Simulation summary

Q: What does DFT (PBE) give for Zr2CO (R-3m, rhombohedral)?
A: The average volume per atom is 12.8 Å3/atom.

Q: What does DFT (LDA) give for Hf3Co3Ge2Si (P-62m, hexagonal) (remark: doubtful)?
A: The highest spin moment of any atom is 0.000 μ_B.

Q: What does HSE06@PBE give for ordered Hg0.5Cd0.5S (P3m1, trigonal)?
A: The theoretical lowest direct bandgap is 1.143 eV.

Task: estimate the DFT (PBEsol) result for CaMgZn4As4 (P2/m, monoclinic) (-2.4% isotropic strain within the (001) plane).
Answer: distance from zinc to the furthest atom in its first coordination sphere 2.911 angstrom and strain component in the direction normal to (001) 1.623 %

Q: What does DFT (PBE) give for In3Cu5O4 (C2/m) (at 5 GPa)?
A: The a-axis lattice constant is 8.493 angstrom, the cell parameter along the b axis is 5.909 angstrom, the unit-cell parameter c is 7.326 angstrom, the density ρ is 6.574 g/cc, the avg. NN distance r_NN is 1.982 angstrom and the shortest Cu nearest-neighbour distance is 1.848 angstrom.

Task: estimate the rSCAN result for TiO2 (P3121, trigonal) (-0.5% uniaxial strain parallel to [0001]).
Answer: theoretical lowest direct bandgap 3.856 eV
Experiment gives unstrained TiO2 (anatase, I41/amd) a smallest direct gap of 3.5 eV.

Q: What does MACE-MPA-0 (machine-learned potential) give for NaYZr2O6 (Fm-3m, cubic)?
A: The lowest zone-center optical phonon frequency (negative if imaginary) is -306.3 cm-1.

Q: What does SevenNet-l3i5 (machine-learned potential) give for PbWO5 (Pmm2) (at 8 GPa)?
A: The average volume per atom is 14.4 Å3/atom.